- tetragonal P4mm KNbO3(001) ferroelectric capacitor with Rh(001) electrodes under short-circuit boundary conditions, 16 cation planes thick, ending in NbO2 below and KO above, fcc Rh strained to fit the film, abrupt single-domain model, polarized toward the top interface, planes counted from the interface that the polarization points away from: r2SCAN+rVV10 (remark: not checked against measurements) layer-projected DOS at the Fermi energy, cation layer 13 0.0040 per eV per cation, layer-projected DOS at the Fermi energy, cation layer 14 0.00035 per eV per cation, layer-projected DOS at the Fermi energy, cation layer 15 0.058 per eV per cation, layer-projected DOS at the Fermi energy, cation layer 16 0.045 per eV per cation
- a shorted capacitor of tetragonal (P4mm) PbZr0.5Ti0.5O3 (001) between Ni(001) electrodes, 16 cation planes thick, ending in (Zr,Ti)O2 below and PbO above, ordered alloy, fcc Ni strained to fit the film, single domain, polarized away from the top interface, planes counted from the interface that the polarization points away from: r2SCAN+rVV10 (remark: not checked against measurements; an interface reacted) layer-projected DOS at the Fermi energy, cation layer 13 0.0072 per eV per cation, layer-projected DOS at the Fermi energy, cation layer 14 0.22 per eV per cation, layer-projected DOS at the Fermi energy, cation layer 15 0.028 per eV per cation, layer-projected DOS at the Fermi energy, cation layer 16 0.18 per eV per cation